With DFT-r2SCAN, we obtain for Ti8C3N4 (space group C2/m, monoclinic) a unscreened plasma energy of free electrons of 3.70 eV, a least unscreened plasma energy over polarisations of 3.49 eV, a lowest plasmon of 12.41 eV, a plasmonic quality −ε1/ε2 at 633 nm of 0.14, a sunlight absorbed by an opaque piece of 45 % and a daylight through a 10 nm film of 34 %. With DFT-r2SCAN, we obtain for LaNiCN (space group P4/nmm) a unscreened plasma energy of free electrons of 3.71 eV, a least unscreened plasma energy over polarisations of 1.81 eV, a lowest plasmon of 13.70 eV, a sunlight absorbed by an opaque piece of 55 %, a daylight through a 10 nm film of 48 % and a width of hyperbolic range of 0.00 eV. Calculations on AlB2-type BaGa2 (space group P6/mmm) with DFT-r2SCAN yield a unscreened plasma energy of free electrons of 2.94 eV, a least unscreened plasma energy over polarisations of 1.74 eV, a lowest plasmon of 1.99 eV, a width of clear window above plasmon of 0.00 eV, a sunlight absorbed by an opaque piece of 53 % and a daylight through a 10 nm film of 51 %. Calculations on Sc5Ag (space group P4/mmm, tetragonal) with DFT-r2SCAN yield a unscreened plasma energy of free electrons of 2.91 eV, a least unscreened plasma energy over polarisations of 1.75 eV, a lowest plasmon of 12.59 eV, a plasmonic quality −ε1/ε2 at 633 nm of 0.07, a sunlight absorbed by an opaque piece of 47 % and a daylight through a 10 nm film of 33 %. Calculations on K2PtNpO6 (space group I4/mmm, tetragonal) with DFT-r2SCAN yield a unscreened plasma energy of free electrons of 1.32 eV, a least unscreened plasma energy over polarisations of 0.25 eV, a sunlight absorbed by an opaque piece of 74 %, a daylight through a 10 nm film of 62 % and a mean interband ε2 from 800 to 2500 nm of 6.3. With DFT-r2SCAN, we obtain for La2PdAg (space group P21/m) a unscreened plasma energy of free electrons of 3.83 eV, a least unscreened plasma energy over polarisations of 3.51 eV, a lowest plasmon of 10.76 eV, a plasmonic quality −ε1/ε2 at 633 nm of 0.31, a sunlight absorbed by an opaque piece of 42 % and a daylight through a 10 nm film of 38 %. Calculations on Sr2Pd4Al3 (space group Cmce) with DFT-r2SCAN yield a unscreened plasma energy of free electrons of 3.57 eV, a least unscreened plasma energy over polarisations of 3.08 eV, a lowest plasmon of 13.12 eV, a plasmonic quality −ε1/ε2 at 633 nm of 0.53, a sunlight absorbed by an opaque piece of 36 % and a daylight through a 10 nm film of 36 %. With DFT-r2SCAN, we obtain for SrIrAl5 (space group P4/mmm) a unscreened plasma energy of free electrons of 4.54 eV, a least unscreened plasma energy over polarisations of 3.51 eV, a lowest plasmon of 15.08 eV, a plasmonic quality −ε1/ε2 at 633 nm of 0.16, a sunlight absorbed by an opaque piece of 42 % and a daylight through a 10 nm film of 25 %.